First-principles data

Compound	Space group	Method	Result
KAuZrSe₃	P2₁/m, no. 11	r2SCAN+rVV10	NN Au–Se separation 2.54 Å; NN Zr–Se separation 2.65 Å; NN K–Se separation 3.26 Å
RbAgBiBr₆	C2, no. 5	r2SCAN+rVV10	NN Ag–Br separation 2.60 Å; NN Bi–Br separation 2.77 Å; NN Rb–Br separation 3.36 Å
CaRhIrAs₂	I4̄m2, no. 119	r2SCAN	NN Ir–As separation 2.45 Å; NN Rh–As separation 2.45 Å; NN Ca–As separation 3.22 Å
Ni₂PdPt₃	P4/mmm, no. 123	r2SCAN	NN Ni–Pt separation 2.59 Å; NN Pd–Pd separation 2.73 Å